First-principles data

Calculations on a surface Si atom (bonded to 4 Ti and Si, and to Ga of the adsorbate; level with the adsorbate-free surface's top heavy atom) beside intact adsorbed GaEt3 on bare (001) surface of C54-TiSi₂ (adsorption density 0.64 nm⁻²) with r2SCAN+rVV10 (remark: the thin slab distorts; the surface is metastable, as it has a lower form; at best metastable, as a reacted form is lower) yield a shortest Si–Ti bond of 2.55 Å, a d_max(Si–Ti) of 2.80 Å, an interatomic distance between bonded Si atoms of 2.57 Å and a length of the Si-Ga bond to the adsorbed species of 2.50 Å.